When gaseous Si(CH3)3(NHSiH2NHSiH2NHSi(CH3)3) is calculated with ωB97X-D3(BJ), the electric dipole moment is 1.73 D.
When a Zn atom (bonded to 5 O; to 4 O without the defect; 2.97 Å from the defect) at interstitial H (charge -1; as H on metal; nearest metals Zn at 1.7 Å, Zn at 1.7 Å, Zn at 2.4 Å, Zn at 2.5 Å and Zn at 3.0 Å) in a-InGaZnO4 (cooling rate 270 K/ps) is calculated with LAK on r2SCAN geometries (remark: such values missed their lab check; a learned potential made the glass; usually not the lowest form at this charge; the sign means little, as η is near 1), the ⁶⁷Zn quadrupolar coupling constant C_Q is -25.2 MHz.